Computed values

Task: estimate the ωB97M-V//r²SCAN+rVV10 result for the reaction Ru(C6H6)(chd·H)* + H2 → RuH(C6H6)(chd·H)* + H* (with that H on an atom that held the fragment) on methylated amorphous SiO2 (a model of SiOCH), with 2.8 Si-CH3 and 1.4 OH per nm², carrying the product of O-H* + Ru(C6H6)(chd) → O-Ru(C6H6)(chd·H)* (1.45 nm² cell) (remark: not checked against measurements; a product has no bond to the surface, and might desorb; one patch of a glass that a learned potential made; other bonds change too; the slab may have a lower form).
Answer: ΔE_rxn (separated reactants → adsorbed products) -0.44 eV

Task: estimate the r²SCAN+rVV10//rev-vdW-DF2 result for splitting of an adsorbed CN species into atomic C and atomic N, both adsorbed on Mo(110) (remark: not checked against measurements).
Answer: ΔrE for separately adsorbed species -0.58 eV

Task: estimate the optB88-vdW//rev-vdW-DF2 result for the reaction CH3C(C)OH* → CH3C(C)O* + H* on Rh(111) (remark: not checked against measurements).
Answer: ΔrE for separately adsorbed species 0.09 eV

Task: estimate the r²SCAN+rVV10 result for the reaction HfCp(NMe2)3 → C11H22HfN3* + H* (by C-H scission; HfCp(NMe2)3 = (cyclopentadienyl)tris(dimethylamido)hafnium) at a full inhibitor layer of C6H6 (bound by C6H6 → C6H6*; 2.5 per nm²) on bare Ru(0001) surface (1.57 nm² cell) (remark: not checked against measurements; includes a rearrangement of the surface; the inhibitors move aside, over an unknown barrier).
Answer: ΔE_rxn (separated reactants → adsorbed products) 0.11 eV

Q: What does r²SCAN+rVV10 give for the etch step XeF2(g) → F (on 3 Nb) + XeF (on 3 Nb) (XeF2 breaking its Xe-F bond) on bare Nb(110) surface (1.23 nm² cell) (remark: not checked against measurements)?
A: The reaction energy from the separated reactants to the product is -4.80 eV.

Q: What does RPBE//r²SCAN+rVV10 give for the reaction Mo(NMe2)4 → Mo(NMe2)3* + NMe2* (Mo(NMe2)4 = tetrakis(dimethylamido)molybdenum) on TiN (100), bare (1.16 nm² cell) (remark: not checked against measurements)?
A: The ΔE_rxn (separated reactants → adsorbed products) is 0.61 eV.

Q: What does rev-vdW-DF2 give for the reaction AlH2I* → AlHI* + H* on Al/Rh-terminated RhAl(110) (remark: this method puts whole depositions too far uphill; a bond is so stretched that an adsorbate may be little more than its pieces)?
A: The ΔrE for separately adsorbed species is -0.18 eV.

Task: estimate the HSE06-D3(BJ)//r²SCAN+rVV10 result for the ligand transfer F* + BCl3 → Cl* + BFCl2, which hands Cl to a top Al atom (originally bonded to 3 O and 3 F; already with 2 Cl in place of as many F) on fluorinated (0001)-oriented alpha-phase Al2O3, fluorine areal density 15.3×10¹⁴ cm⁻² (1.37 nm² cell) (remark: not checked against measurements; a surface atom is also pulled from its site).
Answer: energy of the adsorbed product state with respect to the separated reactants 1.17 eV

Q: What does optB88-vdW//rev-vdW-DF2 give for the reaction HF* + O* → OH* + F* on W(110) (remark: not checked against measurements)?
A: The ΔrE for separately adsorbed species is -0.37 eV.

Task: estimate the rev-vdW-DF2 result for Ir(CH3NC(CH3)NCH2)* → Ir* + CH3NC(CH3)NCH2* on Ir(111) (remark: this method puts whole depositions too far uphill).
Answer: ΔrE for separately adsorbed species 0.13 eV

Q: What does rev-vdW-DF2 give for the reaction Ru(C6H6)(chd)* → Ru(cyclo[CH2CHCHCHCHCH])(C6H6)* + H* on Ru/Si-terminated CsCl-type RuSi(110) (chd: 1,3-cyclohexadiene) (remark: this method puts whole depositions too far uphill)?
A: The ΔrE for separately adsorbed species is -0.71 eV.

Task: estimate the HSE06-D3(BJ)//r²SCAN+rVV10 result for the reaction Br* + H* → HBr(g) (recombinative desorption) at two neighbouring top atoms (Si-Br and Si-H) on otherwise H-terminated 4H-SiC(0001) (0.98 nm² cell) (remark: not checked against measurements).
Answer: reaction energy to the separated products 4.38 eV

Task: estimate the optB88-vdW//r²SCAN+rVV10 result for the reaction HfCp2Me2 → Hf(C5H5)2Me* + Me* (with one of the surface's OH pulled off it and onto the Hf in the product's settled form, so that the unit has no bond to the surface; HfCp2Me2 = bis(cyclopentadienyl)dimethylhafnium) on Cu native-oxide surrogate, Cu2O(100) with 5.6 bridging OH per square nanometer (1.43 nm² cell) (remark: not checked against measurements; a product has no bond to the surface, and might desorb).
Answer: adsorbed-product state energy with respect to the isolated reactants (with annealing of the surface) -1.84 eV

Q: What does rev-vdW-DF2//r²SCAN+rVV10 give for the reaction HfCl4 → HfCl3* + Cl* at a full inhibitor layer of pyridine (bound by pyridine → C5H4N* + H*; 3.8 per nm²), less one molecule per cell, on bare C54-TiSi2(001) (1.57 nm² cell) (remark: not checked against measurements; the slab has a lower form)?
A: The ΔE_rxn (separated reactants → adsorbed products) is -0.35 eV.

Task: estimate the rev-vdW-DF2 result for SiHI(ads) → SiH(ads) + I(ads) on Si-terminated NbSi2(10-12) (remark: not checked against measurements).
Answer: ΔrE for separately adsorbed species -0.71 eV

Q: What does r²SCAN+rVV10//rev-vdW-DF2 give for the reaction AlCpI2* → AlI2* + (Cp)* on Al/Co-terminated CoAl(110) (remark: this method puts whole depositions too far uphill; a bond is so stretched that an adsorbate may be little more than its pieces; close to its periodic image, so may depend on the cell's size; the slab's lower magnetic state isn't used)?
A: The ΔrE for separately adsorbed species is 0.46 eV.